When YZn5 (P6/mmm) is calculated with r²SCAN, the density of states N(E) averaged over approximately E<sub>F</sub> ± 0.2 eV is 0.287 states/eV per atom, the isotropically averaged Drude plasma energy is 5.395 eV, the ħω_p,ab is 5.107 eV, the Drude plasma frequency for light polarized along c is 5.929 eV, the ρ × λ (directional average) is 13.91 10⁻¹⁶ Ω m² and the basal-plane ρλ is 14.56 10⁻¹⁶ Ω m².

We ran HSE on LuCuNO (No. 123) (remark: without LO-TO splitting) and found that its highest optical phonon frequency at Γ is 584 cm-1.